We ran r²SCAN+rVV10 shifted to the HSE06 gap on (N2H6)2(N2H5)2(P6O18) (No. 2) and found that its direct absorption onset at α = 1 μm⁻¹ is 8.02 eV, its calculated onset energy in excess of the band gap Eg is 1.03 eV, its direct absorption onset at α = 10 μm⁻¹ is 8.97 eV, its α_dir(589 nm) is 0.00 per μm and its ideal solar conversion efficiency of a 0.5 micron thick PV cell without phonon-assisted absorption is 0.0 %.

When CsCaI2Cl (No. 123) is calculated with r²SCAN shifted to the HSE06 gap + SOC, the direct absorption onset at α = 1 μm⁻¹ is 5.01 eV, the calculated onset energy in excess of the band gap Eg is 0.20 eV, the direct absorption onset at α = 10 μm⁻¹ is 5.62 eV, the α_dir(589 nm) is 0.00 per μm and the ideal solar conversion efficiency of a 0.5 micron thick PV cell without phonon-assisted absorption is 0.0 %.

When PuO2(SO4) (plutonyl sulfate) (No. 14) is calculated with r²SCAN shifted to the HSE06 gap, the direct absorption onset at α = 1 μm⁻¹ is 3.21 eV, the calculated onset energy in excess of the band gap Eg is 0.02 eV, the direct absorption onset at α = 10 μm⁻¹ is 3.47 eV, the α_dir(589 nm) is 0.00 per μm and the ideal solar conversion efficiency of a 0.5 micron thick PV cell without phonon-assisted absorption is 2.8 %.

When Ni(IO3)2·4H2O (No. 14) is calculated with r²SCAN+rVV10 shifted to the HSE06 gap, the direct absorption onset at α = 1 μm⁻¹ is 5.31 eV, the calculated onset energy in excess of the band gap Eg is 0.38 eV, the direct absorption onset at α = 10 μm⁻¹ is 5.89 eV, the α_dir(589 nm) is 0.00 per μm and the ideal solar conversion efficiency of a 0.5 micron thick PV cell without phonon-assisted absorption is 0.0 %.

We ran r²SCAN+U+rVV10 shifted to the HSE06 gap on Rb3CoCl5 (I4/mcm) and found that its direct absorption onset at α = 1 μm⁻¹ is 4.72 eV, its calculated onset energy in excess of the band gap Eg is 0.05 eV, its direct absorption onset at α = 10 μm⁻¹ is 4.88 eV, its α_dir(589 nm) is 0.00 per μm and its ideal solar conversion efficiency of a 0.5 micron thick PV cell without phonon-assisted absorption is 0.0 %.

When Gd2Si2O7 (gadolinium pyrosilicate) (No. 12) is calculated with r²SCAN shifted to the HSE06 gap, the direct absorption onset at α = 1 μm⁻¹ is 6.54 eV, the calculated onset energy in excess of the band gap Eg is 0.15 eV, the direct absorption onset at α = 10 μm⁻¹ is 6.77 eV, the α_dir(589 nm) is 0.00 per μm and the ideal solar conversion efficiency of a 0.5 micron thick PV cell without phonon-assisted absorption is 0.0 %.

When C10H12CdN10O4S2 (No. 14) is calculated with r²SCAN+rVV10 shifted to the HSE06 gap, the direct absorption onset at α = 1 μm⁻¹ is 5.04 eV, the calculated onset energy in excess of the band gap Eg is 0.02 eV, the direct absorption onset at α = 10 μm⁻¹ is 5.76 eV, the α_dir(589 nm) is 0.00 per μm and the ideal solar conversion efficiency of a 0.5 micron thick PV cell without phonon-assisted absorption is 0.0 %.

We ran r²SCAN shifted to the HSE06 gap on BiScO3 (bismuth scandate) (No. 54) and found that its direct absorption onset at α = 1 μm⁻¹ is 4.30 eV, its calculated onset energy in excess of the band gap Eg is 0.87 eV, its direct absorption onset at α = 10 μm⁻¹ is 4.69 eV, its α_dir(589 nm) is 0.00 per μm and its ideal solar conversion efficiency of a 0.5 micron thick PV cell without phonon-assisted absorption is 0.1 %.

When KCdPuCl6 (P-31c) is calculated with r²SCAN+rVV10 shifted to the HSE06 gap, the direct absorption onset at α = 1 μm⁻¹ is 5.49 eV, the calculated onset energy in excess of the band gap Eg is 1.82 eV, the direct absorption onset at α = 10 μm⁻¹ is 5.84 eV, the α_dir(589 nm) is 0.00 per μm and the ideal solar conversion efficiency of a 0.5 micron thick PV cell without phonon-assisted absorption is 0.0 %.

When ZrW2O8 (zirconium tungstate) (No. 12) is calculated with r²SCAN+rVV10 shifted to the HSE06 gap, the direct absorption onset at α = 1 μm⁻¹ is 4.94 eV, the calculated onset energy in excess of the band gap Eg is 0.16 eV, the direct absorption onset at α = 10 μm⁻¹ is 5.19 eV, the α_dir(589 nm) is 0.00 per μm and the ideal solar conversion efficiency of a 0.5 micron thick PV cell without phonon-assisted absorption is 0.0 %.

When Ba2PuO5(OH) (P1) is calculated with r²SCAN shifted to the HSE06 gap, the direct absorption onset at α = 1 μm⁻¹ is 3.23 eV, the calculated onset energy in excess of the band gap Eg is 0.05 eV, the direct absorption onset at α = 10 μm⁻¹ is 3.52 eV, the α_dir(589 nm) is 0.00 per μm and the ideal solar conversion efficiency of a 0.5 micron thick PV cell without phonon-assisted absorption is 2.6 %.

When LiMg3(PO4)(P2O7) (No. 62) is calculated with r²SCAN shifted to the HSE06 gap, the direct absorption onset at α = 1 μm⁻¹ is 8.30 eV, the calculated onset energy in excess of the band gap Eg is 0.82 eV, the direct absorption onset at α = 10 μm⁻¹ is 9.26 eV, the α_dir(589 nm) is 0.00 per μm and the ideal solar conversion efficiency of a 0.5 micron thick PV cell without phonon-assisted absorption is 0.0 %.

When YAg2F5 (No. 62) is calculated with r²SCAN shifted to the HSE06 gap, the direct absorption onset at α = 1 μm⁻¹ is 4.73 eV, the calculated onset energy in excess of the band gap Eg is 0.96 eV, the direct absorption onset at α = 10 μm⁻¹ is 6.60 eV, the α_dir(589 nm) is 0.00 per μm and the ideal solar conversion efficiency of a 0.5 micron thick PV cell without phonon-assisted absorption is 0.0 %.

When RbNpVCl6 (No. 163) is calculated with r²SCAN+U+rVV10 shifted to the HSE06 gap, the direct absorption onset at α = 1 μm⁻¹ is 4.42 eV, the calculated onset energy in excess of the band gap Eg is 0.65 eV, the direct absorption onset at α = 10 μm⁻¹ is 5.06 eV, the α_dir(589 nm) is 0.00 per μm and the ideal solar conversion efficiency of a 0.5 micron thick PV cell without phonon-assisted absorption is 0.0 %.

When RbLiPbO3 (No. 11) is calculated with r²SCAN shifted to the HSE06 gap, the direct absorption onset at α = 1 μm⁻¹ is 2.89 eV, the calculated onset energy in excess of the band gap Eg is 0.23 eV, the direct absorption onset at α = 10 μm⁻¹ is 3.67 eV, the α_dir(589 nm) is 0.00 per μm and the ideal solar conversion efficiency of a 0.5 micron thick PV cell without phonon-assisted absorption is 5.2 %.

When C12H22F3OP (No. 9) is calculated with r²SCAN+rVV10 shifted to the HSE06 gap, the direct absorption onset at α = 1 μm⁻¹ is 5.12 eV, the calculated onset energy in excess of the band gap Eg is 0.01 eV, the direct absorption onset at α = 10 μm⁻¹ is 5.12 eV, the α_dir(589 nm) is 0.00 per μm and the ideal solar conversion efficiency of a 0.5 micron thick PV cell without phonon-assisted absorption is 0.0 %.

We ran r²SCAN+rVV10 shifted to the HSE06 gap on C19H31ClN2O (P1) and found that its direct absorption onset at α = 1 μm⁻¹ is 5.78 eV, its calculated onset energy in excess of the band gap Eg is 0.08 eV, its direct absorption onset at α = 10 μm⁻¹ is 6.06 eV, its α_dir(589 nm) is 0.00 per μm and its ideal solar conversion efficiency of a 0.5 micron thick PV cell without phonon-assisted absorption is 0.0 %.

We ran r²SCAN+rVV10 shifted to the HSE06 gap on C40H26Br2 (No. 5) and found that its direct absorption onset at α = 1 μm⁻¹ is 3.17 eV, its calculated onset energy in excess of the band gap Eg is 0.12 eV, its direct absorption onset at α = 10 μm⁻¹ is 3.17 eV, its α_dir(589 nm) is 0.00 per μm and its ideal solar conversion efficiency of a 0.5 micron thick PV cell without phonon-assisted absorption is 2.4 %.

When VOF3 (P212121) is calculated with r²SCAN+rVV10 shifted to the HSE06 gap, the direct absorption onset at α = 1 μm⁻¹ is 4.94 eV, the calculated onset energy in excess of the band gap Eg is 0.01 eV, the direct absorption onset at α = 10 μm⁻¹ is 5.06 eV, the α_dir(589 nm) is 0.00 per μm and the ideal solar conversion efficiency of a 0.5 micron thick PV cell without phonon-assisted absorption is 0.0 %.

When TlH5P2O8 (C2/c) is calculated with r²SCAN shifted to the HSE06 gap + SOC, the direct absorption onset at α = 1 μm⁻¹ is 6.19 eV, the calculated onset energy in excess of the band gap Eg is 0.00 eV, the direct absorption onset at α = 10 μm⁻¹ is 6.34 eV, the α_dir(589 nm) is 0.00 per μm and the ideal solar conversion efficiency of a 0.5 micron thick PV cell without phonon-assisted absorption is 0.0 %.

When Rb3K3HgF8 (No. 166) is calculated with r²SCAN shifted to the HSE06 gap, the direct absorption onset at α = 1 μm⁻¹ is 6.36 eV, the calculated onset energy in excess of the band gap Eg is 1.17 eV, the direct absorption onset at α = 10 μm⁻¹ is 6.65 eV, the α_dir(589 nm) is 0.00 per μm and the ideal solar conversion efficiency of a 0.5 micron thick PV cell without phonon-assisted absorption is 0.0 %.

We ran r²SCAN shifted to the HSE06 gap on K3AgH4 (No. 44) and found that its direct absorption onset at α = 1 μm⁻¹ is 3.10 eV, its calculated onset energy in excess of the band gap Eg is 0.07 eV, its direct absorption onset at α = 10 μm⁻¹ is 3.54 eV, its α_dir(589 nm) is 0.00 per μm and its ideal solar conversion efficiency of a 0.5 micron thick PV cell without phonon-assisted absorption is 3.4 %.

We ran r²SCAN shifted to the HSE06 gap on Na3TcO5 (No. 152) and found that its direct absorption onset at α = 1 μm⁻¹ is 3.08 eV, its calculated onset energy in excess of the band gap Eg is 0.04 eV, its direct absorption onset at α = 10 μm⁻¹ is 3.71 eV, its α_dir(589 nm) is 0.00 per μm and its ideal solar conversion efficiency of a 0.5 micron thick PV cell without phonon-assisted absorption is 3.1 %.

We ran r²SCAN shifted to the HSE06 gap on TlPuO2(CO3) (No. 194) and found that its direct absorption onset at α = 1 μm⁻¹ is 5.49 eV, its calculated onset energy in excess of the band gap Eg is 1.01 eV, its direct absorption onset at α = 10 μm⁻¹ is 6.54 eV, its α_dir(589 nm) is 0.00 per μm and its ideal solar conversion efficiency of a 0.5 micron thick PV cell without phonon-assisted absorption is 0.0 %.